Simulation summary

1. orthorhombic CdLiO4P (space group Pna2_1): r2SCAN shifted to the HSE06 gap refractive index at 589 nm for light polarized along a 1.70, refractive index n along [010] at λ = 589 nm 1.69, index of refraction along c at a wavelength of 589 nm 1.69
2. chalcopyrite copper aluminum sulfide (space group I-42d): r2SCAN shifted to the HSE06 gap ordinary refractive index at 589 nm 2.48, index of refraction along c at a wavelength of 589 nm 2.46 [measured: refractive index 2.4 (chalcopyrite)]